{"compound": "non-crystalline In–Ga–Zn oxide with [In]:[Ga]:[Zn] = 2:2:1", "system": "In atom (with a share of the trapped electrons; neighbours O at 2.10, 2.12, 2.32 and 2.40 Å; nearest metal In at 2.77 Å; 2.47 Å from the defect) at interstitial H (charge -1; as a hydroxyl; nearest metals In at 2.5 Å, In at 2.7 Å, Ga at 2.8 Å, In at 2.8 Å and In at 2.9 Å)", "method": "LAK ΔSCF on r²SCAN geometries", "remark": "not checked against measurements; a learned potential made the glass; metals trap two of the electrons, and in HSE06 such forms are almost never as stable as charge +1; without the cell's charged background, about 0.2 eV higher per unit of positive charge", "core-level In 3d binding-energy shift (relative to its element's mean in the defect-free film) [eV]": -0.35}
{"compound": "Ru", "space_group": "P63/mmc", "system": "free-standing (0001) nanofilm (thickness 1.07 nm), slab of 5 atomic layers, ordered F adlayer (7.9 atoms/nm²) on the top surface", "method": "RPBE on rescaled r²SCAN geometries", "density of states at the Fermi level (per atom of the conductor) [states/(eV atom)]": 1.14}
{"compound": "brookite TiO2 with 1 Ca for Ti and 1 O vacancy in 16 formula units", "system": "lowest arrangement found, stress-free", "method": "r²SCAN+rVV10", "remark": "this method missed its lab check; the rutile cell can't hold a distortion that may lower it; these methods wrongly put other TiO2 phases below rutile; the brookite cell's phonons weren't tested", "energy relative to the rutile phase [meV per formula unit]": -43.1}
{"compound": "gaseous Hf(OMe)2", "system": "name: dimethoxohafnium", "method": "ωB97M-V//ωB97X-D3(BJ)", "remark": "not checked against measurements", "vertical ionization energy [eV]": 6.79, "adiabatic ionization energy [eV]": 6.32, "adiabatic electron affinity [eV]": 0.10, "anion vertical detachment energy [eV]": 0.27}
{"compound": "amorphous Si2N2O", "system": "reaction Si-N + HBr → Si-Br + H-N of one molecule with one Si-N bond, mean over 3 typical bonds", "method": "r²SCAN+rVV10", "remark": "this method missed its lab check on reaction energies; a learned potential made the glass; many such bonds gave no path; at some sites the attacked bond doesn't fully break", "reaction energy (from the free gas and the empty glass, negative if favourable) [eV]": 1.88}
{"compound": "RhSi", "space_group": "P213", "system": "freestanding nanowire (growth direction [110], diameter 0.86 nm), periodic Rh15Si15 cell of 30 atoms, current parallel to the wire, at 300 K", "method": "PBEsol + non-self-consistent spin-orbit coupling on rescaled r²SCAN geometries", "remark": "not checked against measurements; functionals differ widely on its moments; the k-mesh may miscount a channel", "ballistic conductance (Fermi level shifted by -0.2 eV) [G₀]": 1.43, "ballistic conductance (Fermi level shifted by -0.1 eV) [G₀]": 0.852, "ballistic conductance (Fermi level shifted by +0.1 eV) [G₀]": 0.953, "ballistic conductance (Fermi level shifted by +0.2 eV) [G₀]": 1.50}
{"compound": "gaseous GeClI2⁺", "system": "singlet, cation of: chlorodiiodogermyl radical", "method": "ωB97X-D3(BJ)", "Ge-Cl distance [Å]": 2.062, "Ge-I distance (center to ligand) [Å]": 2.378, "Cl-Ge-I angle [degrees]": 118, "I-Ge-I angle [degrees]": 124}
{"compound": "AlN", "space_group": "P63mc", "system": "Al-site Be at an IDB* on the (10-10) plane, q = -1", "method": "PBEsol on r²SCAN geometries", "remark": "not checked against measurements", "segregation energy (on the site nearest the fault plane, negative if bound) [eV]": -0.143}
{"compound": "splitting of surface-bound CCCC into 2 surface-bound C2 fragments on silicon-terminated TaSi2(10-12)", "method": "r²SCAN+rVV10//rev-vdW-DF2", "remark": "the same calculation in rev-vdW-DF2 missed its lab check", "activation barrier from the adsorbed reactant [eV]": 1.54}
{"compound": "vacuum-separated HfO2 (111) slab containing 5 cation planes and constructed from the cubic structure (space group Fm-3m)", "system": "at -3% biaxial strain, bare, held to its symmetry", "method": "one-shot HSE06 on r²SCAN+rVV10 orbitals and geometries", "remark": "not checked against measurements; keeps its phase only while its symmetry is held; the k-mesh can miss a band edge", "electron affinity (from the bulk band edge, mean of both faces) [eV]": 2.63}
{"compound": "reaction 7 CuAl2(s) + Al(C2H5)3(g) → 2 Al4C3(s) + 7 CuAl(s) + 15/2 H2(g)", "method": "RPBE//rev-vdW-DF2", "remark": "this method missed its lab check, putting depositions too far uphill", "electronic reaction energy [eV]": 1.91, "reaction free energy with each gas at 1 bar (200 °C) [eV]": -2.39, "reaction free energy with each gas at 1 bar (300 °C) [eV]": -2.96, "reaction free energy with each gas at 1 bar (400 °C) [eV]": -3.54}
{"compound": "aqueous cleavage of the Si-Ge bond of Si(OSiH3)2(GeH3)-GeH3 (a cluster model of SiGe under its native oxide) by water", "system": "direct mechanism in pure water, no adduct, 3 extra explicit H2O", "method": "B3LYP-D4/C-PCM", "remark": "this method missed its lab check; ωB97M-V's barriers for Ge and SiGe are far above those from measured etch rates", "Gibbs energy rise at 25 °C (between the two points that set ωB97M-V's barrier) [kJ/mol]": 86.6}